First-principles data

TiRu6Al5 (C2/m); r2SCAN; density of states within about 0.4 eV of the Fermi energy: 0.720 states/eV per atom
L10 VIr, Ga at the Ir position, 12.5% Ga; HSE06; density of states within about 0.4 eV of the Fermi energy: 0.632 states/eV per atom